Calculated properties

crystal & symmetry & system & theory & remark & mean atomic volume [Å³ per atom] \\
\hline
tetragonal NiPO₄ & I4₁/a & at 6 GPa & GGA-PBEsol & - & 10.1 \\
monoclinic SrCF & C2/m & - & LDA & - & 16.6 \\
cubic TiMnIrGe & F4̄3m & - & MS2 & - & 13.2 \\
monoclinic NaBe₂Zn₂P₃ & C2/m & R3̄m ordered phase, 67% dissimilar pairs & PET-OMat-S+D3(BJ) (machine-learned potential) & - & 15.9 \\
ZrRhAl5 & P4/mmm & -2.4% biaxial strain in the (100) plane & LDA & - & 15.8 \\
tetragonal Pd₂AgSn & P4/mmm & - & HSE & - & 16.9 \\
triclinic SnCdGe₂As₄ & P1 & - & PET-OMat-S (machine-learned potential) & - & 26.8 \\
SnPtSSe3 & Cm & - & LDA & - & 21.7 \\
tetragonal CrAg₇ & I4/mmm & - & GGA-PBEsol & not the ground state & 16.6 \\
tetragonal CsBH₂F₂ & P4̄m2 & Pmm2 ordered phase, 67% dissimilar pairs & SevenNet-l3i5 (machine-learned potential) & - & 19.5 \\
monoclinic NbWSe₅ & P2₁/m & (100) plane strained biaxially by +0.8% & r2SCAN+rVV10 & - & 22.2 \\
orthorhombic La₄CoBiSb & Amm2 & - & MACE-MPA-0 (machine-learned potential) & - & 30.0 \\